Compound  Space group  Case  Functional  Result  expt.
TlPbBiF6  P3  -  DFT (r2SCAN)  D_calc 8.40 g/cm3; formation energy ΔE_cp relative to the most competing phases 6 meV atom⁻¹; cohesive energy E_c 3.83 eV atom⁻¹  -
Zn2In2S5  P63mc  -  r2SCAN+rVV10  D_calc 4.41 g/cm3; formation energy ΔE_cp relative to the most competing phases 85 meV atom⁻¹; cohesive energy E_c 3.45 eV atom⁻¹  -
trimagnesium diantimonide  P-3m1  -  DFT (PBE)  D_calc 3.95 g/cm3; formation energy ΔE_cp relative to the most competing phases 6 meV atom⁻¹; cohesive energy E_c 2.35 eV atom⁻¹  density 4.088 g/cm³ (α)
BiReO4  Cmcm  -  r2SCAN+rVV10  D_calc 9.69 g/cm3; formation energy ΔE_cp relative to the most competing phases 5 meV atom⁻¹; cohesive energy E_c 5.28 eV atom⁻¹; electronic DOS g(E_F) 0.16 per eV per atom  -
KNaTiF6  P4/nmm  -  DFT (r2SCAN)  D_calc 2.62 g/cm3; formation energy ΔE_cp relative to the most competing phases 0 meV atom⁻¹; cohesive energy E_c 4.82 eV atom⁻¹  -
tellurium chloropentafluoride  Cc  -  r2SCAN+D4  D_calc 3.46 g/cm3  -
Ta3C2N  R-3m  -  DFT (PBE)  D_calc 14.56 g/cm3; formation energy ΔE_cp relative to the most competing phases 40 meV atom⁻¹; cohesive energy E_c 8.31 eV atom⁻¹; electronic DOS g(E_F) 0.30 per eV per atom  -
NdMg3  R-3m  no spin  DFT (PBE)  D_calc 3.40 g/cm3; electronic DOS g(E_F) 0.92 per eV per atom  -
KU2O6  P4/nmm  -  r2SCAN+U  D_calc 6.69 g/cm3; formation energy ΔE_cp relative to the most competing phases 32 meV atom⁻¹  -
Co2SbOF5  P-1  -  r2SCAN+U  D_calc 5.10 g/cm3; formation energy ΔE_cp relative to the most competing phases 35 meV atom⁻¹  -
Li2LuAlO4  I-42m  -  DFT (r2SCAN)  D_calc 5.77 g/cm3; formation energy ΔE_cp relative to the most competing phases 93 meV atom⁻¹; cohesive energy E_c 5.79 eV atom⁻¹  -
cubic hafnium(IV) oxide  Fm-3m  -  DFT (r2SCAN)  D_calc 10.80 g/cm3; formation energy ΔE_cp relative to the most competing phases 81 meV atom⁻¹; cohesive energy E_c 7.74 eV atom⁻¹  density 10.3 g/cm³ (fluorite, high-temperature phase); HfO2 (phase not stated): cohesive energy 7.815 eV per atom (heats of formation)
SrRh2Bi2  P3221  -  DFT (PBEsol)  D_calc 9.08 g/cm3; electronic DOS g(E_F) 0.225 per eV per atom  -
NaCu3Ru4O12  Im-3  -  DFT (PBE)  D_calc 6.58 g/cm3; formation energy ΔE_cp relative to the most competing phases 21 meV atom⁻¹; cohesive energy E_c 4.73 eV atom⁻¹; electronic DOS g(E_F) 0.74 per eV per atom  -
delafossite copper tantalum nitride  -  -  DFT (PBE)  D_calc 8.99 g/cm3; formation energy ΔE_cp relative to the most competing phases 164 meV atom⁻¹; cohesive energy E_c 6.08 eV atom⁻¹  -
NaRu4O8  I4/m  -  DFT (r2SCAN)  D_calc 6.76 g/cm3; formation energy ΔE_cp relative to the most competing phases 35 meV atom⁻¹; cohesive energy E_c 4.98 eV atom⁻¹; electronic DOS g(E_F) 0.45 per eV per atom  -